According to HSE06 ΔSCF on r²SCAN geometries, the S–S complex (S_{C}–S_{C}) in 4H-SiC (4H polytype, charge 0, on the C site with 4 Si at 1.89 Å and the C site with 4 Si at 1.88 to 1.90 Å, atom: Si with 2 C at 1.81 Å, 2 S at 2.12 to 2.54 Å and 2 Si at 2.43 to 2.44 Å, 2.1 Å from the defect) (remark: such values missed their lab check; the frozen core may make Si's shifts 10 to 20% too large) has a Si 2p XPS chemical shift vs. the equivalent site in the defect-free crystal of -0.82 eV and a Si 2p core-level shift with respect to the site-averaged pristine bulk value of -0.80 eV.